DFT results

CrGaB2O6 (space group R-3), neutral Ga vacancy, 40-atom cell / r²SCAN / net spin moment of the cell 9 μB / largest spin moment on one atom 2.857 μB
Ta2N (space group P-31m), F substituting for N (site 1 of 2), 1 in 9 / r2SCAN+SOC / density of states within about 0.4 eV of the Fermi level 0.412 states/eV per atom
Co₂AgAl₄ (space group R3̄m, no. 166), (112̄0) facet, slab thickness = 7.0 Å / PBEsol / density of states within about 0.2 eV of the Fermi level 0.742 states/eV per atom / spin polarisation near the Fermi level -37.42 % / largest spin moment on one atom 1.109 μB
Zr₂TiS₆ (space group C2/m, no. 12), sheet, 1 ML / vdW-DF-cx / cleavage energy 0.38 J/m²
CsCl-type cesium hydride (space group Pm3̄m, no. 221), (110) facet, slab thickness = 13.1 Å / PET-OMAD-S (machine-learned potential) / surface energy 0.17 J/m²
TiSn₂S₂Te₂Se₂ (space group C2/m, no. 12) / r2SCAN+D3(BJ) / mean distance from Se to its 3 nearest neighbours 2.630 Å / mean distance from Te to its 3 nearest neighbours 2.871 Å
Au₃Ag (space group Pmm2, no. 25), neutral gold antisite on the silver site (AuAg), 32 atoms per supercell / WC / density of states within about 0.4 eV of the Fermi level 0.273 states/eV per atom
D022 TaAl3 (space group I4/mmm), Mg substituting for Al (site 1 of 2), 1 in 27 / r2SCAN+rVV10 / substitution energy 0.89 eV
TbNi₄Au (space group F4̄3m, no. 216), neutral terbium vacancy (VTb), 24 atoms per supercell / PBEsol+DMFT / largest lasting moment of a d shell in the paramagnet 0.316 μB / largest instantaneous moment of a d shell 1.025 μB
Hf₈CN₅ (space group Cm, no. 8), neutral oxygen in an interstitial position (Oᵢ), 28-site supercell, all Δμ = 0 relative to the elemental phases / SevenNet-0 (machine-learned potential) / defect formation energy -4.91 eV
MnPt₂Ni₉ (space group P3̄m1, no. 164), (0001) facet, slab thickness = 6.2 Å / r²SCAN / work function 4.91 eV
ZrNb₄Mn₅ (space group P4/mmm, no. 123), (101) facet, slab thickness = 6.0 Å / PBEsol / net moment 0.74 μB per atom